{"compound": "BeCs₂O₄Si", "space_group": "Cmc2₁", "method": "r2SCAN+rVV10", "net magnetic moment μ [μB/atom]": 0.00}
{"compound": "Ba2MnScO5", "space_group": "Pbam", "method": "r2SCAN+U", "net magnetic moment μ [μB/atom]": 0.00}